Calculated properties

With r2SCAN meta-GGA, we obtain for CdTe:I (F-43m, N_I = 2.3×10²⁰ cm⁻³, 1.56% of Te sites) (neutral dopants in a periodic supercell, lattice constants fixed at the undoped r2SCAN+rVV10 values, without SOC) (remark: not checked against measurements) an electron Fermi energy (EF − Ec) with the donors replaced by host atoms and their electrons compensated by jellium of 0.779 eV.

With RPBE//rev-vdW-DF2, we obtain for the reaction RhO(Cp)* → RhO* + (Cp)* on Rh(100) (remark: this method puts whole depositions too far uphill; a bond is so stretched that an adsorbate may be little more than its pieces) a reaction energy with each species adsorbed separately of -0.24 eV.

With ωB97M-V/SMD//B3LYP-D4 with no outer waters, we obtain for the aqueous conversion of [Ce(C4H2O4)(H2O)8]⁺ (capped square antiprismatic, doublet, ligand bound by 1 carboxyl O) to [Ce(C4H2O4)(H2O)6]⁺ (square antiprismatic, doublet, ligand bound by 2 carboxyl O) (balanced by liquid water; ligand, in any protonation state: maleate) (remark: not checked against measurements) a standard Gibbs energy change at 25 °C of -17.4 kJ/mol.

With optB88-vdW//rev-vdW-DF2, we obtain for the dissociation of adsorbed CH3CH2I into adsorbed CH3CHI and H on F-precovered Ir(111) (11.6 F atoms per nm²) (simulation cell of 1.03 nm² in the surface plane) (remark: not checked against measurements) a reaction energy with each species adsorbed separately of 0.02 eV.

With HSE06 hybrid DFT, we obtain for the magnesium–beryllium complex (Mg_Ga–Be_Ga) in wurtzite gallium nitride (#186) (charge -1, spin 1/2, about C1 symmetry, nucleus: Ga with 4 N at 1.94 to 1.96 Å, 3.43 Å from the atom with the most spin) (remark: the isotropic part lacks core polarization) a gallium-69 hyperfine parameter along the principal axis of weakest coupling of -18.9 MHz, a ⁶⁹Ga A-tensor eigenvalue of intermediate magnitude of -20.3 MHz and a ⁶⁹Ga A-tensor eigenvalue of largest magnitude of -20.9 MHz.

Calculations on fluorine trapped by the titanium vacancy in Ti2CN (#141) (F at Ti vacancy, 5 Ti and 1 C neighbours, host C displaced off lattice sites, vacancy formation included, F from HF releasing H2, elemental Ti reference) with PBEsol on rescaled r2SCAN geometries (remark: not checked against measurements) yield an energy of solution ΔE_sol (ZPE not included) of 5.52 eV and a solution energy with zero-point vibrational energy (ZPVE) evaluated at the r2SCAN level of 5.46 eV.

With PBE0-D3(BJ)/SMD//B3LYP-D4, we obtain for the aqueous scission of the gallium–nitrogen bond in Ga(OH)F(H2O)-NHGa(OH)2(H2O) (a molecular model for GaN) by HF in the presence of H3O⁺ (route starting with metal binding of the new group, in 1 M pre-associated etchant with 3 extra explicit solvent waters) (remark: this method missed its lab check; the metal has fewer neighbors than in many solids, so may react far more easily than its film; the metal may hold too few waters; ωB97M-V's barriers on metals are below measured ones; forms with a further bridge, which can be much lower, were left out) a Δ‡G at 25 °C (greatest increase from the reactants or any preceding local minimum) of 82.5 kJ/mol and a log10 of the per-bond transition state theory rate in s⁻¹ at 25 °C with 1 M preformed etchant complex of -1.7.

With r2SCAN meta-GGA, we obtain for Sc on Nb's site in NbB2 (P6/mmm) a q_Bader(Sc) of 1.53 e, a local magnetic moment on Sc of 0 Bohr magnetons, a trace of the relaxation volume tensor of 0.9 Å^3, a minimum Sc-B distance of 2.44 angstrom and a minimum Sc-Nb distance of 3.11 angstrom.

Calculations on an O atom (bonded to 1 In, 2 Ga and 1 Zn; 3.38 Å from the defect) at interstitial H (charge -1; as a hydroxyl; nearest metals Ga at 2.4 Å, In at 2.4 Å, Ga at 2.5 Å, Zn at 2.6 Å and Ga at 2.7 Å) in amorphous phase of In-Ga-Zn-O with 1:4:1 cation stoichiometry with r2SCAN meta-GGA (remark: such values missed their lab check; a learned potential made the glass; metals trap two of the electrons, and in HSE06 such forms are almost never as stable as charge +1) yield a ¹⁷O C_Q of -2.45 MHz and a quadrupole asymmetry parameter η of 0.82.

With ωB97M-V/SMD//B3LYP-D4, we obtain for the first intermediate in the aqueous cleavage of the Si-H bond of SiH(CH3)2-H (a cluster model of hydrogen-rich SiC or SiCO) by F⁻ (3 further explicit waters, etchant at 1 mol/L, associative path; at this point: adduct) (remark: a structure keeps a stray imaginary mode) a Wiberg bond index of the Si–H bond to the leaving group of 0.77, an intrinsic atomic orbital partial charge on the central silicon atom of 1.07 e, an IAO charge on the leaving H of -0.29 e and a bond order (Wiberg) of the new Si–F linkage of 0.18.

With DFT (PBEsol), we obtain for H diffusion along the coincidence interface of Rh(111) with N-terminated wurtzite AlN(000-1) (coincidence-site match of 4:3 surface cells, θ = 30°, AlN strain -0.1%, -0.1%) (remark: the same calculation in r2SCAN missed its lab check; an idealized interface) an Em of interstitial H along [-101] of 0.30 eV and an Em of interstitial H along [1-21] of 0.30 eV.

With ωB97M-V//r2SCAN+rVV10, we obtain for Pt(MeCp)Me3 adsorbed on a free monolayer of WS2 (not dissociated, surface concentration 0.72E14 cm-2) (remark: not checked against measurements) an adsorption energy, negative when adsorption is favourable of -0.70 eV.

With r2SCAN+rVV10, we obtain for a tetragonal P4mm PbTiO3(001) ferroelectric capacitor with Au(001) electrodes under short-circuit boundary conditions (film of 17 cation planes ending in TiO2, fcc Au taking the film's in-plane lattice, abrupt single-domain model, planes indexed from the interface with negative polarization bound charge) (remark: not checked against measurements; the electrode is strained by up to 5.7%) an average atoms-in-molecules (AIM) charge per cation in cation layer 7 of 2.31 e, an average atoms-in-molecules (AIM) charge per cation in cation layer 8 of 1.43 e, an average atoms-in-molecules (AIM) charge per cation in cation layer 9 of 2.31 e, an average atoms-in-molecules (AIM) charge per cation in cation layer 10 of 1.43 e, an average atoms-in-molecules (AIM) charge per cation in cation layer 11 of 2.31 e and an average atoms-in-molecules (AIM) charge per cation in cation layer 12 of 1.43 e.

With r2SCAN meta-GGA, we obtain for an O atom (bonded to 1 In, 1 Ga and 1 Zn; to 2 In, 1 Ga and 1 Zn without the defect; 3.67 Å from the defect) at an O vacancy (charge +2; the missing O was bonded to 3 In and 1 Zn; nearest metals Zn at 2.1 Å, In at 2.2 Å, In at 2.4 Å, In at 2.6 Å and In at 3.5 Å) in amorphous phase of In-Ga-Zn-O with 2:1:3 cation stoichiometry (remark: such values missed their lab check; a learned potential made the glass; includes a lasting rearrangement of the glass) a ¹⁷O C_Q of 5.02 MHz and a quadrupole asymmetry parameter η of 0.68.

Calculations on the band of the rock of NH2 bonded to Si (mixed with the motion of the slab's own bonds; Si-N stretch of NH2 bonded to Si; the higher in wavenumber of 2 such; 5 modes per cell) at the reacting site before the step N-MoF5* + N2H4 → N-MoF4(NHNH2)* + HF (earlier: MoF6 binds at N-H and loses F as HF; one surface proton had also moved) on β-phase Si3N4 (0001) surface with areal densities of 6.0 NH2/nm² and 6.0 NH/nm² (lateral cell size 1.5 nm²) with r2SCAN+rVV10 (remark: such values missed their lab check in r2SCAN+rVV10) yield a lowest harmonic normal-mode frequency within the band of 848 cm^-1, a highest harmonic frequency in the band of 913 cm^-1, a harmonic frequency ω seen with the IR field perpendicular to the surface plane of 897 cm^-1 and a harmonic IR band position for light polarized parallel to the surface of 868 cm^-1.

Calculations on gaseous Zn(OSiMe3)2 (name: bis(trimethylsiloxo)zinc) with binary-encounter-Bethe (BEB) theory on G0W0 levels//ωB97X-D3(BJ) (remark: not checked against measurements) yield a k_ion (Maxwellian electrons, kBT = 2 eV) of 5.4e-16 m³/s, a k_ion (Maxwellian electrons, kBT = 3 eV) of 5.1e-15 m³/s, a k_ion (Maxwellian electrons, kBT = 5 eV) of 3.7e-14 m³/s and a k_ion (Maxwellian electrons, kBT = 10 eV) of 2.1e-13 m³/s.

Calculations on dicobalt hexacarbonyl tert-butylacetylene adsorbed on hydroxylated rutile SnO2(110), with 4.7 terminal OH and 4.7 bridging OH per nm² (not dissociated, surface concentration 0.78E14 cm-2) with HSE06-D3//r2SCAN+rVV10 (remark: not checked against measurements; depends on the slab's thickness) yield an adsorption energy, negative when adsorption is favourable of -0.98 eV.

Calculations on a surface Al atom (bonded to 9 Al, and to F of the adsorbate; 0.2 Å above the adsorbate-free surface's top heavy atom) beside reacted ClF3 (split into Cl (on Al) and 3 × F (on Al)) on Al(111) (clean surface) (adsorption density 0.91 nm⁻²) with PBEsol ΔSCF on r2SCAN+rVV10 geometries (remark: its lab check passed, but had no case like this; other products may be lower) yield an Al 2p3/2 binding energy (referenced to the Fermi level, calibrated to one measured line) of 73.24 eV and an Al 2p3/2 relative binding energy (substrate line set to zero) of 0.59 eV.

Calculations on an In atom inserted into amorphous CaMgSi2O6 (total charge +1, sample mean over the set of cells) with HSE06 on r2SCAN geometries (remark: not checked against measurements; a learned potential made the glass; a lower path may be missing) yield an Em for migration 10 Å away from the lowest-energy site of 2.30 eV.

Calculations on Cu(CH3C(CH2)CH3) adsorbed on Al/Cu-terminated η2-CuAl(001) (axes b < c < a) with RPBE//rev-vdW-DF2 (remark: the same calculation in rev-vdW-DF2 missed its lab check) yield a reaction energy of formation from solid copper, gaseous CH4 and gaseous H2 of 3.79 eV.

With HSE06-D3//r2SCAN+rVV10, we obtain for MoO2Cl2 on rutile GeO2(110) with a fluorinated surface of 5.6 terminal and 5.6 bridging F per nm² (not dissociated, surface concentration 0.93E14 cm-2) (remark: not checked against measurements; depends on the slab's thickness; at best metastable, as a reacted form is lower in r2SCAN+rVV10) an adsorption energy, negative when adsorption is favourable of -0.57 eV.

With HSE06 on r2SCAN geometries, we obtain for a Zn atom (bonded to 4 O; 3.71 Å from the defect) at an O vacancy (charge 0; the missing O was bonded to 2 In and 1 Ga; nearest metals In at 1.7 Å, Ga at 1.8 Å, In at 2.6 Å, Zn at 3.7 Å and Ga at 3.8 Å) in amorphous phase of In-Ga-Zn-O with 10:1:1 cation stoichiometry (remark: such values missed their lab check; a learned potential made the glass) a ⁶⁷Zn quadrupolar coupling constant C_Q of -26.2 MHz.

With r2SCAN meta-GGA, we obtain for the lithium–lanthanum complex (Li_i–La_Hf) in monoclinic hafnium oxide (ground-state structure at each charge state q) (remark: not checked against measurements) a trace of the relaxation volume tensor for q = +2, EF at the VBM of 14.1 Å^3 and a relaxation volume of the defect with charge +2, electron chemical potential at the CBM of 15.9 Å^3.

With rev-vdW-DF2//r2SCAN+rVV10, we obtain for the removal of one surface atom as MoBr4(g) on Mo(211) surface carrying 8.3 adsorbed bromine atoms per nm², with no termination before adsorption (lateral cell area of 0.97 nm²) (remark: not checked against measurements; an upper bound; r2SCAN+rVV10's magnetism here may be an artefact) an E_removal (easiest site found, any ligands from the surface) of 8.14 eV.